| compound | space group | functional | result |
|---|---|---|---|
| Sr5Au2O8 | #139 | r²SCAN | formation energy -2.20 eV per atom |
| CsBaAu3Sb2 | #166 | r²SCAN+rVV10 | compression modulus 25 GPa |
| Mg3Sc2Si3O12 | #62 | r²SCAN, harmonic | r2SCAN-calculated lowest optical vibrational frequency at Γ (minus sign for imaginary modes) 74 cm-1; frequency of the top phonon branch at Γ at the r2SCAN level, ignoring LO-TO splitting 1039 cm-1; minimum r2SCAN phonon frequency at cell-doubling zone-boundary points (negative if imaginary) 41 cm-1; wavenumber of the largest imaginary mode at the r²SCAN level (written as negative, 0 if absent) 0 cm-1; max. phonon freq. (r2SCAN) 1081 cm-1; centre of gravity of the r²SCAN vibrational density of states 464 cm-1 |
| La2ZnSi3 | #187 | r²SCAN | average volume per atom 21.9 Å3/atom |
| ZrNbGe | #139 | r²SCAN | formation energy -0.78 eV per atom |
| monoclinic GeAs | #12 | r²SCAN+D4 | formation energy 0.07 eV per atom |
| YSc2NbN4 | #139 | r²SCAN | formation energy -1.83 eV per atom |
| delafossite YCuO2 | R-3m | r²SCAN | net magnetic moment μ 0.00 Bohr magnetons per atom |
| LaWO3 | #167 | r²SCAN | net magnetic moment μ 0.00 Bohr magnetons per atom |
| Hf2FeCoSb2 | I-42d | GGA-PBE | maximum on-site magnetic moment 1.03 Bohr magnetons; saturation magnetic polarisation Js 0.10 T; absolute value of the spin polarization at EF 95 %; lowest energy among non-FM spin configurations, referenced to FM 16 meV per magnetic atom |
| MnU2N2 | #139 | r²SCAN | formation energy -1.17 eV per atom |
| BeGaReO6 | #4 | r²SCAN+rVV10 | net magnetic moment μ 0.00 Bohr magnetons per atom |
| LaTa8N | #107 | r²SCAN | average volume per atom 19.0 Å3/atom |
| KTe | P-62m | r²SCAN+rVV10 | compression modulus 16 GPa |
| β′-NdMg7 | #59 | GGA-PBE | shear elastic modulus 18 GPa; E-modulus 47 GPa |
| Mn2FeCrO6 | #146 | r²SCAN | net magnetic moment μ 0.00 Bohr magnetons per atom |